Computed values

formula; symmetry; case; theory; remark; result
Ta6RhPt5; Immm; (001) face, film thickness 11.8 Å; r2SCAN; -; "⟨dNN⟩ 2.772 Å; height difference between the highest and lowest nuclei in the film 9.903 Å; closest atom–atom distance 2.741 Å"
Sc3PtGa5; P-62m; (10-10) face, film thickness 5.7 Å; r2SCAN; -; "⟨dNN⟩ 2.654 Å; height difference between the highest and lowest nuclei in the film 4.585 Å; closest atom–atom distance 2.632 Å"
ordered Cd0.5Hg0.5S; P-4m2; (100) face, film thickness 14.5 Å; HSE06; -; "⟨dNN⟩ 2.513 Å; height difference between the highest and lowest nuclei in the film 12.85 Å; closest atom–atom distance 2.458 Å"
K2NaI3; Immm; (100) face, film thickness 9.5 Å; HSE06; -; "⟨dNN⟩ 3.260 Å; height difference between the highest and lowest nuclei in the film 7.558 Å; closest atom–atom distance 3.042 Å"
ordered Hf0.25Zr0.75Se2; R-3m; atomically thin sheet, thickness 1 layer; HSE06+D3; -; "⟨dNN⟩ 2.673 Å; thickness t measured between outermost atomic centres 3.136 Å; a 7.545 Å"
MoMn2Ga; P4/mmm; (110) face, film thickness 8.4 Å; r2SCAN; doubtful; "⟨dNN⟩ 2.629 Å; height difference between the highest and lowest nuclei in the film 7.181 Å; closest atom–atom distance 2.580 Å"
FeCo3Pd2; P3m1; (11-20) face, film thickness 6.5 Å; PBEsol; -; "⟨dNN⟩ 2.412 Å; height difference between the highest and lowest nuclei in the film 5.484 Å; closest atom–atom distance 2.293 Å"
Sc2Pt2Ga; -; thin (100)-oriented layer, ~8 Å thick, indexed on the ordered crystal's axes, outermost Ga replaced by In; PBEsol; -; "⟨dNN⟩ 2.626 Å; thickness t measured between outermost atomic centres 7.206 Å; nearest-neighbor distance between a substituted site and the rest of the film 2.874 Å"